DFT results

At the r2SCAN+rVV10 level, polar orthorhombic (Pca21) Hf0.5Zr0.5O2 with Ca on 3.12% of the cation sites and compensating vacancies on 1.56% of the O sites ((111) growth plane, +2% biaxial strain, disorder represented by a single quasi-random Zr16Hf15CaO63 supercell) shows a mean Born effective charge of Ca of 2.52 e, a mean Born effective charge of Hf of 5.22 e, a mean Born effective charge of Zr of 5.30 e and a mean Born effective charge of O of -2.63 e.
At the r2SCAN+rVV10 level, Hf0.5Zr0.5O2, tetragonal, S.G. P42/nmc, cation sites 6.25% Ca and 6.25% W (fully relaxed, single Hf14Zr14Ca2W2O64 SQS) (remark: the tetragonal cell is distorted, and is tetragonal only on average) shows a mean Born effective charge of Ca of 2.53 e, a mean Born effective charge of Hf of 5.32 e, a mean Born effective charge of Zr of 5.42 e, a mean Born effective charge of W of 6.69 e and a mean Born effective charge of O of -2.64 e.
At the r2SCAN+rVV10 level, monoclinic P21/c Hf0.5Zr0.5O2 with 3.12% Ca substitution on the cation sublattice and, on the O sublattice, 1.56% charge-compensating plus 3.12% uncompensated vacancies (fully relaxed, single Zr16Hf15CaO61 SQS) shows a mean Born effective charge of Ca of 2.81 e, a mean Born effective charge of Hf of 5.20 e, a mean Born effective charge of Zr of 4.96 e and a mean Born effective charge of O of -2.63 e.